First-principles data

Crystal, Symmetry, Theory, Result
PuNb2O8, C2/m, r²SCAN+U, mean Bader charge on plutonium atoms 2.82 e; mean Bader charge on niobium atoms 2.82 e; mean Bader charge on oxygen atoms -1.06 e
Y6GaSe3S2, C2/m, r2SCAN, average atomic basin volume of yttrium from Bader analysis 16.0 Å³; average atomic basin volume of gallium from Bader analysis 33.2 Å³; average atomic basin volume of selenium from Bader analysis 32.0 Å³; average atomic basin volume of sulfur from Bader analysis 28.1 Å³
Y2ZnC, P63/mmc, r2SCAN, atomic volume 21.2 Å³ per atom
Ni₃Cu, C2/m, r2SCAN, net magnetization 0.48 μB per atom
Ni4Pt3, Immm, r2SCAN, volume-normalized absorption cross section of a small nanosphere in water (400–700 nm) 13 μm²/μm³; volume-normalized absorption cross section of a small nanosphere in water (700–1350 nm) 3.1 μm²/μm³
Cs₂TlUBr₆, Pmmn, r²SCAN+U, atomic volume 45.6 Å³ per atom
Na₂LiGaAs₂, Cmce, r2SCAN, energy separation ΔE to the next valence band 0.05 eV
La₂Rh₅Zn₂Bi, P4/mbm, r2SCAN, Fermi-level DOS including spin-orbit effects 0.38 per eV per atom